Compound	System	Functional	Remark	Result
gaseous Ga(OH)	name: hydroxogallium	ωB97X-D3(BJ)	-	Hirshfeld charge on the Ga atom 0.28 e; Hirshfeld charge on the hydroxo ligand -0.29 e
gaseous GaMe2(NHMe)	name: dimethyl(methylamido)gallium	ωB97X-D3(BJ)	-	Hirshfeld charge on the Ga atom 0.51 e; Hirshfeld charge on each methyl ligand -0.16 e; Hirshfeld charge on the methylamido ligand -0.19 e
gaseous Ga(CH2SiMe3)Cl2⁺	doublet, cation of: dichloro(trimethylsilylmethyl)gallium	ωB97X-D3(BJ)	-	Hirshfeld charge on the Ga atom 0.53 e; Hirshfeld charge on the trimethylsilylmethyl ligand 0.67 e; Hirshfeld charge on each Cl atom -0.10 e; Hirshfeld spin population on the Ga atom 0.10; Hirshfeld spin population on the trimethylsilylmethyl ligand 0.78; Hirshfeld spin population on each Cl atom 0.06
gaseous GaFBr2	name: dibromofluorogallium	ωB97X-D3(BJ)	-	Hirshfeld charge on the Ga atom 0.55 e; Hirshfeld charge on the F atom -0.29 e; Hirshfeld charge on each Br atom -0.13 e
gaseous GaCl2(NHtBu)	name: (tert-butylamido)dichlorogallium	ωB97X-D3(BJ)	-	Hirshfeld charge on the Ga atom 0.52 e; Hirshfeld charge on each Cl atom -0.22 e; Hirshfeld charge on the tert-butylamido ligand -0.11 e
gaseous GaH3(PH3)	name: trihydrido(phosphine)gallium	ωB97X-D3(BJ)	-	Hirshfeld charge on the Ga atom 0.17 e; Hirshfeld charge on each lone H on the central Ga -0.14 e; Hirshfeld charge on the phosphine ligand 0.27 e
gaseous Ga(NHMe)3⁻	doublet, anion of: tris(methylamido)gallium	ωB97X-D3(BJ)	the ion is at best metastable	Hirshfeld charge on the Ga atom 0.12 e; Hirshfeld charge on each methylamido ligand -0.38 e; Hirshfeld spin population on the Ga atom 0.66; Hirshfeld spin population on each methylamido ligand 0.12
gaseous GaMe2(GeH3)⁻	doublet, anion of: (germyl)dimethylgallium	ωB97X-D3(BJ)	-	Hirshfeld charge on the Ga atom 0.03 e; Hirshfeld charge on each methyl ligand -0.31 e; Hirshfeld charge on the germyl ligand -0.40 e; Hirshfeld spin population on the Ga atom 0.69; Hirshfeld spin population on each methyl ligand 0.08; Hirshfeld spin population on the germyl ligand 0.15
gaseous Ga(NEt2)2⁺	singlet, cation of: bis(diethylamido)gallium	ωB97X-D3(BJ)	-	Hirshfeld charge on the Ga atom 0.67 e; least positive Hirshfeld charge on one diethylamido ligand 0.14 e; most positive Hirshfeld charge on one diethylamido ligand 0.19 e
gaseous Ga(OAc)	name: (acetato)gallium	ωB97X-D3(BJ)	-	Hirshfeld charge on the Ga atom 0.33 e; Hirshfeld charge on the acetato ligand -0.33 e
gaseous GaBr3(py)	name: tribromo(pyridine)gallium	ωB97X-D3(BJ)	-	Hirshfeld charge on the Ga atom 0.34 e; least positive Hirshfeld charge on one Br atom -0.24 e; most positive Hirshfeld charge on one Br atom -0.21 e; Hirshfeld charge on the pyridine ligand 0.34 e
gaseous Ga(OH)2⁻	singlet, anion of: dihydroxogallium	ωB97X-D3(BJ)	-	Hirshfeld charge on the Ga atom -0.15 e; least positive Hirshfeld charge on one hydroxo ligand -0.43 e; most positive Hirshfeld charge on one hydroxo ligand -0.42 e